Computed values

Compound  Case  Theory  Remark  Result
free-standing (111) slab of polar orthorhombic (Pca21) HfO2 with 3 cation layers  polarized along c, with F⁻ adsorbates on the positive surface and fluorine substituted for oxygen on the negative, each at a coverage of 1 per 45 Å²  r²SCAN+rVV10  not checked against measurements  layer-averaged bond length for cation layer 1 (layer 1 at the positive polar face) 2.111 Å; layer-averaged bond length for cation layer 2 (layer 1 at the positive polar face) 2.129 Å; layer-averaged bond length for cation layer 3 (layer 1 at the positive polar face) 2.106 Å
isolated neutral Sc–Br atom pair  lowest-energy spin-unrestricted solution found  scalar-relativistic ωB97M-V  unlike r2SCAN's  excess of α over β electrons at an interatomic distance of 1.1 Å 2; excess of α over β electrons at an interatomic distance of 1.2 Å 2; excess of α over β electrons at an interatomic distance of 1.3 Å 0.00; excess of α over β electrons at an interatomic distance of 2 Å 0.00; excess of α over β electrons at an interatomic distance of 2.2 Å 0.00
Ru(0001) slab with H adatoms in threefold fcc sites at full monolayer coverage  Al atom (bonded to 3 Cl, and to Ru of the surface) of intact adsorbed AlCl3, at a coverage of 0.99/nm²  RPBE ΔSCF on r²SCAN+rVV10 geometries  not checked against measurements  ΔBE(Al 2p3/2) vs. Al bonded to 3 Cl in gas-phase AlCl3, after adding the work function Φ of the adsorbate-free surface -3.95 eV
dried a-SiO2 substrate with strained Si exposed at the surface and free OH at 1.4 groups/nm²  reaction RuO4 → RuO3* + O* (opening one of the surface's Si-O bonds), in-plane cell area 1.45 nm²  HSE06-D3(BJ)//r²SCAN+rVV10  not checked against measurements; one patch of a glass that a learned potential made; the slab has a lower form  reaction energy with the products still adsorbed and the surface annealed, referenced to the separated reactants -1.17 eV
Si  point defect P(i), at the chemical-potential limit giving the lowest formation energy, Δμ(P) = -0.36 eV (elemental reference)  r²SCAN with HSE06 band edges  a lower state may be missing; not checked against measurements  formation energy in the +1 charge state with the Fermi level at the valence band maximum 3.10 eV; formation energy in the 0 charge state with the Fermi level at the valence band maximum 3.80 eV; formation energy in the -1 charge state with the Fermi level at the valence band maximum 4.57 eV; midgap formation energy 3.67 eV
InGaZnO4 quenched into the amorphous state at 270 K ps⁻¹  O atom (bonded to 1 In and 3 Ga; to 1 In and 2 Ga without the defect; 2.51 Å from the defect) at interstitial H (charge -1; as H on metal; nearest metals Ga at 1.7 Å, Zn at 1.8 Å, Zn at 2.6 Å, In at 3.0 Å and Ga at 3.1 Å)  HSE06 on r²SCAN geometries  such values missed their lab check; a learned potential made the glass; usually not the lowest form at this charge  ¹⁷O QCC (C_Q) -2.28 MHz
amorphous In-Ga-Zn-O (In:Ga:Zn = 2:1:2)  H atom (neighbours In at 1.81 Å (which has 5 O), In at 2.00 Å (5 O); nearest O at 2.43 and 2.63 Å) at interstitial H (charge -1; as H on metal; nearest metals In at 1.8 Å, In at 2.0 Å, In at 3.0 Å, Ga at 3.0 Å and Zn at 3.2 Å)  r2SCAN meta-GGA  such values missed their lab check, which had only other elements; a learned potential made the glass; usually not the lowest form at this charge  ²H NMR quadrupolar coupling parameter C_Q 0.042 MHz; ηQ 0.70
planar-constrained hexagonal h-GaN with 8.33% of the cations replaced by Zn and 8.33% by Ti  unstressed, disorder represented by a single Ga40Zn4Ti4N48 quasirandom cell  r²SCAN+rVV10  not checked against measurements  total energy difference with respect to the wurtzite phase 373.4 meV per formula unit
β-Ga2O3(010) prehydroxylated to 5.8 terminal and 5.8 bridging OH per nm² and then modified by exchanging 0.7 OH per nm² for Br  reaction OH(surface) + HBr(g) → Br(surface) + H2O(g), 1.37 nm² slab cell  r²SCAN+rVV10  not checked against measurements  mean reaction energy between zero coverage and this coverage -0.72 eV
isolated neutral Cr–Ru atom pair  zero of energy at infinitely separated atoms, lowest electronic state obtained  scalar-relativistic PBE0  not checked against measurements  E_int at R = 2 Å -1.013 eV
Σ13 (320)[001] symmetric tilt grain boundary in rock-salt TaC  -  r2SCAN meta-GGA  not checked against measurements  work of separation, W_sep 2.62 J m-2
(111) surface of germanium with every outermost atom terminated by a single hydrogen atom  etch step (*Ge)3GeH + HF(g) + H2O(g) → (*Ge)3GeF + H2(g) + H2O(g) (HF replacing H, with H2O as the proton's relay), A_cell = 1.25 nm²  r²SCAN+rVV10  its k-points omit Γ, so the gap may be too wide  energy of the highest occupied state of the initial slab, referenced to vacuum -4.69 eV; slab LUMO energy vs. vacuum before the reaction step -3.21 eV; vacuum-aligned highest occupied level of the product slab, free of gaseous products -4.99 eV